According to r2SCAN+D3(BJ)-ATM, La-site Lu ($\mathrm{Lu_{La}}$) in La$_{2}$Ir$_{4}$CuP$_{3}$ (P$\bar{4}$m2) (on 1 of 6 sublattice sites) has a DOS within ~0.4 eV of E$_{F}$ of 0.359 states/eV per atom.
According to MVS, La2Ni2GeSi (P4mm) has a DOS within ~0.4 eV of E$_{F}$ of 0.772 states/eV per atom.
At the DFT-PBEsol level, a neutral Fe-on-Pd antisite defect (site 4 of 5) in tetragonal FeNbPd₁₄ (P4/mmm) (supercell of 32 atoms) shows a DOS within ~0.4 eV of E$_{F}$ of 0.984 states/eV per atom, a spin polarisation near the Fermi level of -12.59 %, a total spin moment m$_{s}$ of the cell of 11.74 μB and a largest atomic spin magnetic moment of 3.252 μB.
According to AM05, NbNiAl$_{2}$ (I$\bar{4}$m2) has a DOS within ~0.4 eV of E$_{F}$ of 0.824 states/eV per atom.
At the r2SCAN+SOC level, a neutral Pt antisite on the Ca site ($\mathrm{Pt_{Ca}}$) in CaYPt$_{2}$ (P4/mmm) (supercell size: 32 atoms) shows a DOS within ~0.4 eV of E$_{F}$ of 0.389 states/eV per atom.
According to vdW-DF2, Mo$_{2}$VSe$_{6}$ (Cm) has a DOS within ~0.4 eV of E$_{F}$ of 0.432 states/eV per atom.
At the DFT-PBEsol level, Mg-site Ag ($\mathrm{Ag_{Mg}}$) in MgSc$_{2}$Au (P4/mmm) (on 1 of 8 sublattice sites) shows a DOS within ~0.4 eV of E$_{F}$ of 0.758 states/eV per atom.
According to r2SCAN+D3(BJ)-ATM, Zn-site Cd ($\mathrm{Cd_{Zn}}$) in ordered Mg$_{2.5}$Zn$_{0.5}$Ag (Pbam) (on 1 of 4 sublattice sites) has a DOS within ~0.4 eV of E$_{F}$ of 0.278 states/eV per atom.